Co$_3$GeHf$_2$ in P6$_3$/mmc, no. 194 was studied in DFT (PBEsol), where its ΔH$_f$ equals -0.58 eV atom⁻¹.
Within DD-RSH-CAM, the point defect Ga$_{In}^{0}$ in Al$_3$GaIn$_2$Sb$_6$ in Pmm2, no. 25 (48-atom simulation cell) is found to have a calculated largest eigenvalue gap in the neighborhood of the Fermi level of 1.077 eV and a calculated energy of the lowest unoccupied state relative to the highest occupied state of 1.077 eV.
The (010) face of Ba$_2$Se$_3$ in Cmc2$_1$, no. 36 (17.6-Å-thick slab) was studied in HSE06 hybrid DFT, where its ionisation energy equals 4.63 eV.
Within optB88-vdW, Co$_2$CuZr$_2$ in P4/mbm, no. 127 is found to have an electronic density of states near the Fermi level (within about 0.2 eV) of 0.980 states/eV per atom.
The (100) face of B$_2$CLaPt$_2$ in I4/mmm, no. 139 (9.6-Å-thick slab) was studied in r2SCAN+SOC (remark: doubtful: it includes the strain energy of another functional's geometry), where its E$_{surf}$ equals 1.83 J/m2.
Within r2SCAN meta-GGA, a neutral Cu interstitial in Rb2NaRuF6 in Fm-3m (30-atom cell) (remark: doubtful: the cell isn't fully relaxed) is found to have an electronic density of states near the Fermi level (within about 0.4 eV) of 0.181 states/eV per atom, a degree of spin polarisation around E$_F$ of -87.37 %, a total spin moment per cell of 2 μ_B and a maximum spin magnetic moment on a single atom of 0.585 μ_B.
The (100) surface of HfSi2C3 in Imm2 (9.6 Å film) was studied in HISS, where its CBM depth below vacuum equals 2.97 eV.
The point defect Ag$_{Mo}$ in ordered TaW$_{0.5}$Mo$_{0.5}$ in F$\bar{4}$3m, no. 216 (1 in every 8 substituted) was studied in DFT (PBEsol), where its electronic density of states near the Fermi level (within about 0.4 eV) equals 0.700 states/eV per atom.
Within mBEEF, the point defect Te$_{Ge}^{0}$ (site 3 of 4) in Cu$_2$GeTe$_3$ in P1, no. 1 (supercell size: 24 atoms, reference: pure elements) (remark: doubtful: it includes the strain energy of another functional's geometry) is found to have an E$_{form}$ of 1.19 eV.
Within r2SCAN+D3(BJ), BiSb3Se4Te2 in Cm is found to have a cell parameter a of 19.93 Å, a unit cell dimension b of 4.136 Å, a c of 7.188 Å, a crystal density of 6.465 g/cm3, a mean distance to the closest neighbouring atom of 2.834 Å and a ∠(a, c) of the conventional cell of 96.94 deg.
The point defect Vac$_{B}^{0}$ in B$_2$W$_3$ in P4/mbm, no. 127 (W-rich limit, 30-atom supercell) was studied in HSE06 hybrid DFT (remark: doubtful: it includes the strain energy of another functional's geometry), where its E$_{form}$ equals 0.32 eV.
A (10$\bar{1}$0) thin film of Cu$_2$Ti (around 7 Å in thickness) was studied in DFT-LDA, where its electronic density of states near the Fermi level (within about 0.2 eV) equals 1.039 states/eV per atom.
BiTeSeCl4 in P-1 was studied in vdW-DF-cx (remark: doubtful: it includes the strain energy of another functional's geometry), where its energy relative to the composition-weighted average of BiTe$_2$Cl$_4$ and BiSe$_2$Cl$_4$ in their P$\bar{1}$ forms equals -21.00 meV/atom.
The (0001) face of Mg$_3$YZn$_3$ in P6$_3$/m, no. 176 (6.8-Å-thick slab) was studied in r2SCAN-L (remark: doubtful: it includes the strain energy of another functional's geometry), where its E$_{surf}$ equals 0.95 J/m2.
The point defect Sr$_{Ba}$ in BaCu$_2$Rh in R3m, no. 160 (1 in every 8 substituted) was studied in r2SCAN meta-GGA, where its cell parameter a equals 4.310 Å, its c equals 16.10 Å, its ⟨d$_{NN}$⟩ (dopant site, 2-fold coordination) equals 2.895 Å and its volume change per atom equals -0.853 %.
Within DFT (PBEsol), Co$_5$Ta$_3$Ti$_3$W in Imm2, no. 44 is found to have a total magnetic moment per atom of 0.34 μ_B/atom.